First-principles data

compound & space group & theory & atomic volume [Å³/atom] \\
\hline
ZrMoSiGe & No. 47 & r2SCAN & 16.6 \\